Calculated properties

Within TASK, a neutral Li interstitial in CrPSe4 in P-1 (36-atom cell) is found to have a net spin moment of the cell of 19 μB and a largest spin moment on one atom of 3.677 μB.
Within r2SCAN+rVV10, a neutral Co vacancy in Ti2WCo in P4/mmm (32-atom cell) (remark: doubtful) is found to have a net spin moment of the cell of 1.372 μB.
Te substituting for Br (Te_Br) in Rb₂CuAuCl₂Br₄ in #139 (1 in every 12 substituted) was studied in PBEsol, where its net spin moment of the cell equals 1 μB and its largest spin moment on one atom equals 0.425 μB.
Lu substituting for Mn (Lu_Mn) in L10 MnAl (1 in every 16 substituted) was studied in PBEsol (remark: doubtful), where its net spin moment of the cell equals 33.42 μB.